{"formula": "amorphous SiO2 surface bearing 4.1 OH groups per nm²", "case": "reaction O-[C10H23Si]* + HfCp(NMe2)3 → O-Hf(C5H5)(NMe2)2* + [C10H23Si]NMe2 (HfCp(NMe2)3 = (cyclopentadienyl)tris(dimethylamido)hafnium) at a full inhibitor layer of (dimethylamino)dimethyl(octyl)silane (bound by SiMe2(nOct)(NMe2) + H* → SiC10H23* + C2H7N; 2.8 per nm²), 1.45 nm² cell, gas at 10 Pa", "xc": "transition-state theory on optB88-vdW//r2SCAN+rVV10", "remark": "not checked against measurements; a higher saddle may lie on the way; an unconfirmed saddle; one patch of a glass that a learned potential made; the slab has a lower form; with estimated vibrations", "Arrhenius activation energy of the reaction from the adsorbed state (250 °C) [eV]": 3.90, "log10 of the rate constant of the reaction from the adsorbed state in s⁻¹ (250 °C)": -27.3, "log10 of the reaction probability per collision (250 °C)": -33.6}
{"formula": "amorphous HfO2 surface bearing 6.7 OH groups per nm²", "case": "reaction [C4H10O3Si]H* + Hf(NMe2)4 → [C4H10O3Si]Hf(NMe2)3* + HNMe2 (Hf(NMe2)4 = tetrakis(dimethylamido)hafnium) at a full inhibitor layer of butyltrihydroxysilane (bound by Si(nBu)(OH)3 + OH* → SiC4H11O3* + H2O; 4.2 per nm²), less one molecule per cell,, 1.19 nm² cell, gas at 10 Pa", "xc": "transition-state theory on ωB97M-V//r2SCAN+rVV10", "remark": "not checked against measurements; one patch of a glass that a learned potential made; the reference layer relaxed to a lower form; with estimated vibrations", "Arrhenius activation energy of the reaction from the adsorbed state (250 °C) [eV]": 0.05, "log10 of the rate constant of the reaction from the adsorbed state in s⁻¹ (250 °C)": 9.9, "log10 of the reverse rate constant in s⁻¹ (250 °C)": 5.7, "log10 of the reaction probability per collision (250 °C)": -0.4}
{"formula": "clean TiN (100) facet", "case": "reaction [C5H7O2]* + Ru(cymene)(chd) → [C5H7O2]Ru(cymene)* + chd (Ru(cymene)(chd) = (1,3-cyclohexadiene)(p-cymene)ruthenium) at a full inhibitor layer of acetylacetone (enol) (bound by Hacac → C5H7O2* + ½ H2; 3.4 per nm²), less one molecule per cell,, 1.78 nm² cell, gas at 10 Pa", "xc": "transition-state theory on rev-vdW-DF2//r2SCAN+rVV10", "remark": "not checked against measurements; a higher saddle may lie on the way; from a constrained structure, not a true saddle; its electronic state is in doubt; with estimated vibrations", "Arrhenius activation energy of the reaction from the adsorbed state (250 °C) [eV]": 2.92, "log10 of the rate constant of the reaction from the adsorbed state in s⁻¹ (250 °C)": -15.6}